Simulation summary

| crystal | space group | functional | remark | result |
|---|---|---|---|---|
| CuZnSeS | R3m | r²SCAN | - | L* 29; a* value 18; CIELAB b* (+ yellow, − blue) -12; chroma in the CIE L*a*b* colour space 21 |
| VRhPt | Cmcm | r²SCAN | - | reflectivity at 450 nm 65 %; reflectivity at 550 nm 66 %; reflectivity at 633 nm 65 %; reflectivity at 650 nm 64 % |
| TlGeICl2 | Cm | r2SCAN+rVV10 shifted to the HSE06 gap | - | refractive index n along [100] at λ = 589 nm 2.45; refractive index along the b axis at 589 nm 2.48; refractive index at 589 nm normal to the ab plane 3.44 |
| ZnMnSiO4 | Cmcm | r2SCAN+U | - | mean Bader atomic volume of zinc 10.3 Å³; mean Bader atomic volume of manganese 9.7 Å³; mean Bader atomic volume of silicon 2.8 Å³; mean Bader atomic volume of oxygen 13.5 Å³ |
| copper rhodium oxide (CuRhO3) | Cmmm | r2SCAN+U | - | electronic density of states at the Fermi level N(EF) 0.50 per eV per atom |
| C14H6Ag2N2O10U | P-1 | HSE | - | calculated minimum vertical gap between the valence and conduction bands 3.51 eV; calculated energy gap including spin-orbit interaction 3.27 eV; calculated min. direct gap (incl. SOC) 3.28 eV |
| calcium lanthanum bismuth nitride (Ca2La4Bi3N2) | I4/mmm | r2SCAN+rVV10 | metallic, and in good metals electrons carry most of the heat | B/G ratio 1.96; compressional wave velocity 3.81 km s⁻¹; vt 2.10 km s⁻¹; mean sound speed 2.34 km s⁻¹; characteristic Debye temperature Θ 227 K; amorphous limit of the lattice thermal conductivity 0.47 W/(m K) |
| Mo2Br8Cl | C2/m | HSE | - | calculated minimum vertical gap between the valence and conduction bands 0.39 eV |
| NiPd14Ga intermetallic | Amm2 | r²SCAN | - | mean Bader atomic volume of nickel 11.2 Å³; mean Bader atomic volume of palladium 15.2 Å³; mean Bader atomic volume of gallium 11.6 Å³ |
| Au2GeS3 | Cmc21 | r2SCAN+rVV10 | - | ΔHf -0.18 eV per atom |
| CuVO3F | P-1 | r²SCAN | - | electron density-of-states effective mass 7.4 m_0; effective density of states at the conduction band edge at 300 K 5e+20 per cm³; E(next same-spin CB) − E(lowest CB) 0.70 eV; hole effective mass 4.8 m_0; hole DOS mass mdh 15 m_0; effective DOS Nv (T = 300 K) 1.4e+21 per cm³ |
| Cm4NiRh3 | Pmm2 | r²SCAN | - | formation energy per atom including spin-orbit coupling -0.683 eV per atom; density of states at the Fermi level with spin-orbit coupling 0.46 per eV per atom |
| Na10O3Br4 | I4/mmm | HSE | - | calculated energy band gap 3.39 eV |
| In6SnBi2 intermetallic | C2/m | r2SCAN+rVV10 | - | unscreened Drude plasma energy 5.98 eV; minimum unscreened plasma energy over polarizations 5.13 eV; lowest plasmon frequency 11.71 eV; plasmonic FOM (−Re ε/Im ε) at 633 nm 1.2; solar absorptance of an opaque sample 19 %; T_vis of a 10 nm film 14 % |
| CaLaPtAu | F-43m | r²SCAN | - | wavelength at the reflectance minimum 730 nm; reflectivity at the dip 39 % |
| BaRhAg2In4 intermetallic | R-3m | r²SCAN | - | nearest-neighbour bond length d(Ag–In) 2.80 Å; nearest-neighbour bond length d(Rh–In) 2.83 Å; nearest-neighbour bond length d(Ba–In) 3.57 Å |
| Ba2AgGa7 intermetallic | P-4m2 | r²SCAN | - | electronic density of states at the Fermi level N(EF) 0.34 per eV per atom |
| Tl4TeSe4 | C2/m | r2SCAN+rVV10 | - | electronic density of states at the Fermi level N(EF) 0.007 per eV per atom |
| V2WCr intermetallic | F-43m | r²SCAN | - | mean Bader charge on vanadium atoms 0.57 e; mean Bader charge on tungsten atoms -1.03 e; mean Bader charge on chromium atoms -0.10 e |
| NaYGeCl6 | P-31c | r2SCAN+rVV10 shifted to the HSE06 gap | - | RI at 589 nm (polarization ⊥ c) 1.95; index of refraction for c-polarized light (589 nm) 1.88 |
| Sc5Sb2As | Pnma | r²SCAN | - | total ms (with SOC) 0.54 μB per formula unit |
| cesium calcium mercury chloride (Cs3CaHg2Cl9) | P-3m1 | r2SCAN+rVV10 shifted to the HSE06 gap | - | refractive index in the long-wavelength limit 1.84; electronic part of the relative permittivity (εel) 3.40; index of refraction n for 589 nm light 1.91; long-wavelength refractive-index anisotropy 0.017; refractive-index anisotropy at 589 nm 0.042; direct-transition absorption onset at α = 1 × 10⁴ cm⁻¹ 2.69 eV |
| yttrium zinc gallium germanide (Y3ZnGa3Ge2) | P-62m | r²SCAN | - | L* 79; a* value 0.00; CIELAB b* (+ yellow, − blue) -4; chroma in the CIE L*a*b* colour space 4 |
| Ni4Rh4Ga intermetallic | I4/mmm | r²SCAN | - | net magnetization 0.48 μ_B/atom |